First-principles data

| Crystal | System | Functional | Remark | Initial-state O 1s binding-energy shift caused by the defect (one atom 1.7 Å from the defect's centre, the 3rd highest in value of 3 sorts there) [eV] | Initial-state O 1s binding-energy shift caused by the defect (one atom 1.7 Å from the defect's centre, the 2nd highest in value of 3 sorts there) [eV] | Initial-state O 1s binding-energy shift caused by the defect (one atom 1.7 Å from the defect's centre, the highest in value of 3 sorts there) [eV] | Initial-state O 1s binding-energy shift caused by the defect (one atom 1.8 Å from the defect's centre, the lower in value of 2 sorts there) [eV] | Initial-state O 1s binding-energy shift caused by the defect (one atom 1.8 Å from the defect's centre, the higher in value of 2 sorts there) [eV] | Initial-state Hf 4f binding-energy shift caused by the defect (one atom 3.0 Å from the defect's centre) [eV] |
|---|---|---|---|---|---|---|---|---|---|
| monoclinic-phase HfO$_2$(010) between two Pt(111) electrodes | Si on Hf's site (3.2 Å into the monoclinic HfO2(010) from the electrode's outer plane; nearest its centre are Si at 0.0 Å, O at 1.7 Å and O at 1.7 Å) in a stack | PBEsol on r²SCAN geometries | atoms' shifts narrowly missed their lab check; one small model of the interface; atoms move off their sites | 0.03 | 0.30 | 0.54 | 0.43 | 1.08 | 0.23 |